First-principles data

| crystal | system | functional | remark | shortest O–H bond length [Å] | max. O-H bond distance [Å] | shortest O–La bond length [Å] | max. O-La bond distance [Å] | H···O distance as donor D in D–H···O [Å] |
|---|---|---|---|---|---|---|---|---|
| hydroxylated h-La2O3(0001) with 10.0 OH nm⁻² | surface O atom (bonded to 2 H and 2 La; donating an H bond to O; 0.1 Å above the adsorbate-free surface's top heavy atom) beside reacted SiMe3Cl (split into C3H9Si (on O) and Cl (on La)), θ = 0.83 nm⁻² | r²SCAN+rVV10 | one of several forms of this termination; the surface is metastable, as it has a lower form; other products may be lower | 0.96 | 1.02 | 2.80 | 3.09 | 1.58 |